First-principles data

CuCs5Sb2 in #166 by MACE-MPA-0+D3(BJ) (machine-learned potential) (remark: without LO-TO splitting) → highest-frequency Γ mode without LO–TO splitting 232 cm-1
PbInBa2P in #11 by PET-MAD-S 1.6 (machine-learned potential) (remark: without LO-TO splitting) → highest-frequency Γ mode without LO–TO splitting 323 cm-1
Y3CuGa2Al3 in P-62m by PBEsol (remark: without LO-TO splitting) → highest-frequency Γ mode without LO–TO splitting 303 cm-1
La3Au2Ag3 in P-62m by PET-MAD-S 1.6 (machine-learned potential) (remark: without LO-TO splitting) → highest-frequency Γ mode without LO–TO splitting 128 cm-1
ZnIrY in #63 by PET-OMAD-S (machine-learned potential) (remark: without LO-TO splitting) → highest-frequency Γ mode without LO–TO splitting 209 cm-1
Lu2BiO2 in I4/mmm by MACE-MPA-0 (machine-learned potential) (remark: without LO-TO splitting) → highest-frequency Γ mode without LO–TO splitting 513 cm-1
Y2IrGe in P21/m by PBEsol (remark: without LO-TO splitting) → highest-frequency Γ mode without LO–TO splitting 207 cm-1
Ni2SnSb in P-6m2 by PBEsol (remark: without LO-TO splitting) → highest-frequency Γ mode without LO–TO splitting 274 cm-1